Ir(111) with adsorbed CH3C(CH2)(CH3)NH2 was studied in rev-vdW-DF2, where its d_min(C–Ir), adsorbate C to surface Ir equals 2.13 angstrom, its d_min(N–Ir), adsorbate N to surface Ir equals 2.14 angstrom, its longest C-C bond length in the adsorbate equals 1.54 angstrom and its C–N bond length in the adsorbate equals 1.51 angstrom.